formula & space group & method & result \\
\hline
LaInAl & P$\bar{6}$m2, hexagonal & DFT-r2SCAN & resistivity times mean free path along worst axis 26.2 ×10⁻¹⁶ Ω m² \\
niobium diselenide & R$\bar{3}$m, rhombohedral & r2SCAN+rVV10 & resistivity times mean free path along worst axis 51.5 ×10⁻¹⁶ Ω m² \\
CoNi$_{2}$ & C2/c, monoclinic & DFT-r2SCAN & resistivity times mean free path along worst axis 7.98 ×10⁻¹⁶ Ω m²; spin polarisation of current 61 % \\
MgIr$_{2}$B$_{2}$ & I4/mmm, tetragonal & DFT-r2SCAN & resistivity times mean free path along worst axis 62.6 ×10⁻¹⁶ Ω m² \\
Y$_{4}$AsPTe$_{2}$ & P2/m, monoclinic & r2SCAN+rVV10 & resistivity times mean free path along worst axis 39.4 ×10⁻¹⁶ Ω m² \\
Ir5GaAl4 & P4/mmm & DFT-r2SCAN & resistivity times mean free path along worst axis 24.9 ×10⁻¹⁶ Ω m² \\
AgCuSnTe$_{3}$ & P2$_{1}$/m, monoclinic & r2SCAN+rVV10 & resistivity times mean free path along worst axis 29.3 ×10⁻¹⁶ Ω m² \\
ScPd$_{6}$Au & P4/mmm, tetragonal & DFT-r2SCAN & resistivity times mean free path along worst axis 11.9 ×10⁻¹⁶ Ω m² \\
Pd4Ag3Zn & I4/mmm & DFT-r2SCAN & resistivity times mean free path along worst axis 16.2 ×10⁻¹⁶ Ω m² \\
BaRh$_{4}$As$_{2}$ & P4$_{2}$/mnm, tetragonal & DFT-r2SCAN & resistivity times mean free path along worst axis 30.3 ×10⁻¹⁶ Ω m² \\
IrPdSi & Pnma, orthorhombic & DFT-r2SCAN & resistivity times mean free path along worst axis 24.3 ×10⁻¹⁶ Ω m² \\
Ti$_{2}$FeNiIr$_{2}$Al$_{2}$ & P$\bar{4}$m2, tetragonal & DFT-r2SCAN & resistivity times mean free path along worst axis 23.1 ×10⁻¹⁶ Ω m² \\
BaRhBN & P4/nmm, tetragonal & DFT-r2SCAN & resistivity times mean free path along worst axis 404 ×10⁻¹⁶ Ω m² \\
TlOsOBr$_{4}$ & C2/m, monoclinic & r2SCAN+rVV10 & resistivity times mean free path along worst axis 166 ×10⁻¹⁶ Ω m² \\
Y3Mg3CuAgAl & P-6 & DFT-r2SCAN & resistivity times mean free path along worst axis 30.0 ×10⁻¹⁶ Ω m² \\
Zr2NiAl8 & P4/mmm & DFT-r2SCAN & resistivity times mean free path along worst axis 21.0 ×10⁻¹⁶ Ω m² \\
La$_{2}$Pd$_{6}$Sb & C2/m, monoclinic & DFT-r2SCAN & resistivity times mean free path along worst axis 23.6 ×10⁻¹⁶ Ω m² \\
La$_{2}$Ag$_{5}$Ga$_{3}$ & Ibam, orthorhombic & DFT-r2SCAN & resistivity times mean free path along worst axis 21.8 ×10⁻¹⁶ Ω m² \\
YMg$_{9}$Zn$_{3}$ & C2/m, monoclinic & DFT-r2SCAN & resistivity times mean free path along worst axis 22.7 ×10⁻¹⁶ Ω m² \\
NiPd14Te & Amm2 & DFT-r2SCAN & resistivity times mean free path along worst axis 20.3 ×10⁻¹⁶ Ω m²; spin polarisation of current -4 % \\
YNi$_{4}$ZnSn$_{2}$ & R$\bar{3}$m, rhombohedral & DFT-r2SCAN & resistivity times mean free path along worst axis 20.2 ×10⁻¹⁶ Ω m² \\
SrNi$_{6}$Cu$_{6}$ & Immm, orthorhombic & DFT-r2SCAN & resistivity times mean free path along worst axis 20.0 ×10⁻¹⁶ Ω m² \\
Ta2RuPt & I4/mmm & DFT-r2SCAN & resistivity times mean free path along worst axis 13.2 ×10⁻¹⁶ Ω m² \\
LaPd$_{2}$GaGe & P4/nmm, tetragonal & DFT-r2SCAN & resistivity times mean free path along worst axis 17.7 ×10⁻¹⁶ Ω m² \\